| compound | case | method | remark | initial-state Ga 2p binding-energy shift caused by the defect (one atom 4.0 Å from the defect's centre) [eV] | initial-state O 1s binding-energy shift caused by the defect (one atom 4.1 Å from the defect's centre, the lower in value of 2 sorts there) [eV] | initial-state O 1s binding-energy shift caused by the defect (one atom 4.1 Å from the defect's centre, the higher in value of 2 sorts there) [eV] | initial-state O 1s binding-energy shift caused by the defect (one atom 4.2 Å from the defect's centre) [eV] | initial-state Ga 2p binding-energy shift caused by the defect (one atom 4.3 Å from the defect's centre) [eV] |
|---|---|---|---|---|---|---|---|---|
| SiO2 on InGaZnO4 (both amorphous) | C on O's site with added H (charge +5; 5.2 Å into the amorphous InGaZnO4 from the interface; nearest its centre are C at 1.3 Å, H at 1.3 Å and O at 1.5 Å) in a stack | PBEsol on HSE06 geometries | atoms' shifts narrowly missed their lab check; one small model of the interface; includes a wider rearrangement of the stack; an unsure alignment; atoms move off their sites | 0.48 | -0.46 | 1.03 | 0.11 | 0.46 |